DFT results

Task: estimate the r2SCAN-D4//ωB97X-D3(BJ) result for InCl$_{3}$(OH$_{2}$) → InCl$_{3}$ + H$_{2}$O (gas phase) (remark: not checked against measurements).
Answer: bond dissociation energy at 0 K 0.83 eV

Task: estimate the HSE06 on r2SCAN+rVV10 geometries result for perovskite-type BaTiO$_{3}$ in which zirconium replaces 7 of the titanium atoms in 8 formula units (one quasi-random cell, stress-free, space group P1) (remark: not checked against measurements; its symmetry isn't settled).
Answer: calculated band gap 4.32 eV

Q: What does r2SCAN-D4/SMD//B3LYP-D4 with no outer waters give for the reaction [Sr(H$_{2}$O)$_{9}$]²⁺ + NO$_{3}$⁻ ⇌ [Sr(NO$_{3}$)(H$_{2}$O)$_{8}$]⁺ + H$_{2}$O in aqueous solution (ligand, in any protonation state: nitrate) (remark: the same calculation in ωB97M-V/SMD missed its lab check; the method's mean absolute error on like measurements is 8.8 log units)?
A: The log10 of the binding constant at 25 °C is 0.3.

Q: What does HISS give for nitrogen incorporated in place of oxygen in an amorphous oxide of In, Ga and Zn in the atomic ratio 1:4:1 (at an O site originally bonded to Ga at 1.88 Å, Ga at 1.89 Å, Ga at 2.00 Å) (remark: a learned potential made the glass; not checked against measurements, and a related check on crystals missed; a single hole may be bound too weakly; one site in one model; may include the glass's own relaxation; includes a lasting rearrangement of the glass)?
A: The effective correlation energy U is -0.15 eV.

Q: What does HSE06 give for Rh$_{5}$Ge$_{3}$ [Pbam] (r2SCAN structure, axes c < a < b)?
A: The product ρλ of resistivity and mean free path (constant mean free path, along a) is 18.2 ×10⁻¹⁶ Ω m², the product ρλ of resistivity and mean free path (constant mean free path, along b) is 30.0 ×10⁻¹⁶ Ω m², the product ρλ of resistivity and mean free path (constant mean free path, along c) is 17.5 ×10⁻¹⁶ Ω m² and the product ρλ of resistivity and mean free path (constant mean free path, from the conductivity's mean over directions) is 20.7 ×10⁻¹⁶ Ω m².

Q: What does rev-vdW-DF2 give for the dissociation of adsorbed RuI$_{2}$ into adsorbed RuI and adsorbed I on the Ru/Si-terminated (110) surface of CsCl-type RuSi?
A: The Ru-I distance in the transition state (breaking bond) is 3.94 Å, the magnitude of the transition state's imaginary frequency (rigid slab) is 30 cm-1, the net Bader charge on the adsorbate in the transition state is -1.03 e and the zero-point correction to the forward barrier is -0.01 eV.

Task: estimate the r2SCAN+rVV10 result for the non-polar Pbcn phase of Hf$_{0.5}$Zr$_{0.5}$O$_{2}$ with 6.25% of the cations replaced by Ce (clamped to the polar phase's (111) plane at +3% biaxial strain, in its own lowest orientation, one quasi-random Hf15Zr15Ce2O64 cell).
Answer: volume per cation site 36.98 Å³ and mean in-plane stress (positive if tensile) 4.2 GPa

Task: estimate the r2SCAN + spin-orbit coupling + Boltzmann transport with a constant mean free path result for Rh$_{2}$B [Pnma] (r2SCAN structure, axes b < a < c) (remark: the same calculation in r2SCAN missed its lab check).
Answer: apparent carrier density from the size of the mean Hall coefficient at 295 K 8.80 ×10²² cm⁻³ and Hall mobility at 295 K per nm of mean free path 0.539 cm²/(V s)

Task: estimate the PBEsol on HSE06 geometries result for N on O's site with added H (charge +4; spin moment 2 μB; 2.6 Å into the amorphous InGaZnO4 from the interface; nearest its centre are O at 1.5 Å, H at 1.6 Å and N at 1.6 Å) in a stack of SiO$_{2}$ on InGaZnO$_{4}$ (both amorphous, model 2) (remark: atoms' shifts narrowly missed their lab check; one small model of the interface; includes a wider rearrangement of the stack).
Answer: initial-state In 3d binding-energy shift caused by the defect (one atom 3.7 Å from the defect's centre) 1.30 eV, initial-state O 1s binding-energy shift caused by the defect (one atom 3.9 Å from the defect's centre) 1.34 eV, initial-state O 1s binding-energy shift caused by the defect (one atom 4.1 Å from the defect's centre) 0.55 eV, initial-state O 1s binding-energy shift caused by the defect (one atom 4.2 Å from the defect's centre) 1.20 eV and initial-state O 1s binding-energy shift caused by the defect (one atom 4.4 Å from the defect's centre) 0.53 eV

Task: estimate the r²SCAN result for an O atom (bonded to 1 In, 1 Ga and 1 Zn; 3.87 Å from the defect) at interstitial H (charge -1; as a hydroxyl; nearest metals In at 2.5 Å, Zn at 2.6 Å, In at 2.8 Å, Zn at 2.8 Å and Zn at 2.8 Å) in InGaZnO$_{4}$ (amorphous, low density, 4.75 g/cm³) (remark: such values missed their lab check; a learned potential made the glass; metals trap two of the electrons, and in HSE06 such forms are almost never as stable as charge +1; includes a lasting rearrangement of the glass).
Answer: quadrupole coupling C_Q of ¹⁷O 4.70 MHz and field-gradient asymmetry η 0.29

Q: What does ωB97M-V/SMD//B3LYP-D4 give for Sn–N bond cleavage in Sn(OH)$_{3}$-NHSn(OH)$_{3}$ (a cluster model of an oxidized tin nitride surface) by OH⁻ in aqueous solution (3 further explicit waters, etchant at 1 mol/L, hydrolysis) (remark: this method missed its lab check; the metal has fewer neighbors than in many solids, so may react far more easily than its film; the metal may hold too few waters; ωB97M-V's barriers on metals are below measured ones; forms with a further bridge, which can be much lower, were left out)?
A: The Gibbs energy barrier at 25 °C (largest rise from the reactants or any minimum reached first) is 53.9 kJ/mol and the log10 of the Eyring rate per bond in s⁻¹ (25 °C, 1 mol/L of etchant) is 3.4.

Q: What does PBEsol on rescaled r2SCAN geometries give for a free-standing 0.68 nm thick (110) film of Ir [Fm-3m] (5 atomic layers, with 9.5 O atoms/nm² adsorbed in an ordered layer on the top face, 300 K, current along [1-10]) (remark: not checked against measurements)?
A: The ballistic conductance per width is 10.6 G₀/nm, the ballistic conductance per cross-sectional area is 1.21 ×10¹⁵ S/m², the ratio to the bulk's ballistic conductance per area is 0.591 and the ratio to the bulk's conductivity (at the same constant relaxation time) is 0.340.